rev-vdW-DF2 predicts that the decomposition of chemisorbed or physisorbed C2H6 to surface-bound C2H5 and H on Al/Ni-terminated NiAl(110) has a C-H distance in the transition state (breaking bond) of 1.65 Å, a magnitude of the transition state's imaginary frequency (rigid slab) of 991 cm-1, a net Bader charge on the adsorbate in the transition state of -0.24 e and a zero-point correction to the forward barrier of -0.16 eV.
scalar-relativistic r2SCAN predicts that a neutral Ti atom interacting with a neutral Ta atom in vacuum (lowest-energy electronic solution found, classical scattering integral over the repulsive part of the pair potential, energy as ECM) (remark: not checked against measurements) has a momentum-transfer cross section (at 100 eV) of 3.95 Å², a momentum-transfer cross section (at 300 eV) of 2.57 Å², a momentum-transfer cross section (at 1000 eV) of 1.47 Å² and a momentum-transfer cross section (at 3000 eV) of 0.786 Å².